Calculations on a (011̄3)-oriented In₈Te surface (space group #164) with DFT (r2SCAN) yield a r2SCAN E_ads(CO₂, molecular) of -0.11 eV. With DFT (r2SCAN), we obtain for a (112̄1)-oriented SnPd₆Si₂ surface (space group #174) a r2SCAN E_ads(CO₂, molecular) of -0.12 eV. Calculations on a (301)-oriented Ga₄In₂₀PdRh₁₁Te₄ surface (space group #38) with DFT (r2SCAN) yield a r2SCAN E_ads(CO₂, molecular) of -0.19 eV. With DFT (r2SCAN), we obtain for a (001)-oriented Pd₆B surface (space group #31) a r2SCAN E_ads(CO₂, molecular) of -0.22 eV. Calculations on the (100) surface of Cr3Te4 (space group I-43m) with DFT (r2SCAN) yield a r2SCAN E_ads(CO₂, molecular) of -0.15 eV. Calculations on a (100)-oriented AlZnPt₂ surface (space group #4) with DFT (r2SCAN) yield a r2SCAN E_ads(CO₂, molecular) of -0.16 eV. Calculations on a (100)-oriented In₂₀Au₄CuRh₅LiNa surface (space group #8) with DFT (r2SCAN) yield a r2SCAN E_ads(CO₂, molecular) of -0.16 eV.